{"compound": "rutile SnO2", "space_group": "P42/mnm", "system": "+0.5% biaxial strain in the (001) plane", "experimental value": "unstrained SnO2 (P42/mnm): electron mass 0.3 m_e (density-of-states)", "method": "LAK", "conduction-band effective mass [m_e]": 0.21}
{"compound": "h-BN", "space_group": "P63/mmc", "method": "LDA", "conduction-band effective mass [m_e]": 0.50}
{"compound": "wurtzite gallium phosphide", "experimental value": "GaP (F-43m): electron mass 0.35 m_e (298 K)", "method": "r²SCAN", "conduction-band effective mass [m_e]": 0.19}
{"compound": "Ge2Si", "space_group": "P3m1, No. 156", "system": "-0.75% [11-20] uniaxial strain", "method": "GGA-PBEsol", "remark": "doubtful: the gap is so narrow that the bands may be inverted", "conduction-band effective mass [m_e]": 0.29}
{"compound": "Li2NbVF6", "space_group": "R3, No. 146", "system": "+2.25% [0001]/[11-20] shear strain", "method": "r²SCAN", "remark": "doubtful", "conduction-band effective mass [m_e]": 2.99}
{"compound": "silver tantalate", "space_group": "R-3c, No. 167", "system": "-0.75% [0001] uniaxial strain", "method": "revTPSS", "conduction-band effective mass [m_e]": 0.45}
{"compound": "alpha-lead tin fluoride", "method": "rVV10", "conduction-band effective mass [m_e]": 0.67}
{"compound": "Ge5SiN8", "space_group": "I-4, No. 82", "system": "(001) plane strained biaxially by +1%, remaining dimensions unchanged", "method": "GGA-PBEsol", "conduction-band effective mass [m_e]": 0.23}
{"compound": "NaCl-type rubidium hydride", "system": "-0.75% equibiaxial strain in (001)", "method": "GGA-PBEsol", "conduction-band effective mass [m_e]": 0.46}
{"compound": "WMoSe2Te2", "space_group": "Imm2, No. 44", "system": "+3% [001] uniaxial strain", "method": "PBE+D3(BJ)", "conduction-band effective mass [m_e]": 0.56}
{"compound": "HfZrTi2O8", "space_group": "Cmm2, No. 35", "system": "+1% [100] uniaxial strain", "method": "GGA-PBEsol", "remark": "doubtful: the result may have an error that comes from the set-up or the analysis", "conduction-band effective mass [m_e]": 1.86}
{"compound": "CdTeMoO6", "system": "free-standing 2D crystal, ε_biax = +0.5% in plane", "method": "LDA", "conduction-band effective mass [m_e]": 1.02}